DFT results

Formula	Space group	Case	Theory	Remark	Formation energy [eV]
AlGa$_{3}$N$_{2}$As$_{2}$	Cm	neutral aluminum interstitial, 32-atom host supercell, chemical potentials taken from the elemental phases	r²SCAN	-	0.8
Al$_{5}$Ni$_{2}$Pt$_{2}$Ru	P4mm	neutral nickel vacancy (14-fold site), 40-atom host supercell, chemical potentials taken from the elemental phases	r2SCAN+rVV10	-	1.4
ordered Rb0.5K0.5CaSb	P4mm, #99	neutral antisite Rb on the K sublattice, supercell size: 24 atoms, reference: pure elements	MACE-MPA-0 (machine-learned potential)	-	0.0
Zr$_{5}$BSn$_{3}$	P6$_{3}$/mcm	neutral zirconium vacancy (17-fold site), 36-atom host supercell, chemical potentials taken from the elemental phases	MACE-MPA-0 (machine-learned potential)	-	4.2
NbBiBa$_{2}$O$_{6}$	R3	neutral barium vacancy (site 2 of 2), 30-atom host supercell, chemical potentials taken from the elemental phases	SCAN+rVV10	doubtful: it includes the strain energy of another functional's geometry	7.2
Ag$_{3}$LiI$_{4}$	I$\bar{4}$2m	neutral lithium interstitial, 32-atom host supercell, chemical potentials taken from the elemental phases	r2SCAN+D3(BJ)-ATM+SOC	doubtful: it includes the strain energy of another functional's geometry	0.5
Fe4Pt3Ni5	Amm2	neutral Pt vacancy (next to 6 Fe and 6 Ni), 24-atom cell, from the pure elements	r2SCAN+rVV10	-	3.1
Sc2CoSi2	P4/mbm	neutral Sc vacancy, 30-atom cell, from the pure elements	r²SCAN	-	3.4
ScPt5P	P4/mmm	neutral Sc vacancy, 28-atom cell, from the pure elements	GGA-PBEsol	-	5.3
SnCuNi$_{2}$	P4/mmm	neutral nickel vacancy, 32-atom host supercell, chemical potentials taken from the elemental phases	GGA-PBEsol	-	0.9
Ga$_{4}$AgIr$_{3}$La$_{2}$	P$\bar{4}$m2	neutral gallium vacancy (site 2 of 3), 30-atom host supercell, chemical potentials taken from the elemental phases	SevenNet-l3i5 (machine-learned potential)	-	1.8
La2HfO5	C2/c	neutral Hf interstitial, 48-atom cell, from the pure elements	HSE06	-	4.5
Sn$_{2}$Pb$_{3}$MgTe$_{6}$	P$\bar{1}$	neutral tin-on-tellurium antisite defect (next to 2 Mg, 3 Pb and 1 Sn), 36-atom host supercell, chemical potentials taken from the elemental phases	AM05	doubtful: it includes the strain energy of another functional's geometry	2.2
Pd$_{4}$MgBa$_{2}$Sb$_{3}$	P$\bar{4}$m2	neutral palladium-on-antimony antisite defect (4-fold site), 30-atom host supercell, chemical potentials taken from the elemental phases	HSE06	doubtful: it includes the strain energy of another functional's geometry	2.1
Zr4InN	P2/m	neutral N vacancy, 24-atom cell, from the pure elements	HSE06	doubtful: it includes the strain energy of another functional's geometry	4.0
Mo$_{2}$TiSi$_{2}$C$_{5}$	P3m1	neutral carbon vacancy (site 2 of 5), 40-atom host supercell, chemical potentials taken from the elemental phases	r²SCAN	-	0.8